Computed values

DFT-PBEsol predicts that chalcopyrite MgSiAs2 (space group I-42d) (+5.4% shear strain between [001] and [100]) has an E_strain of 8.735 meV atom⁻¹ and a shearing stress of 2.226 GPa.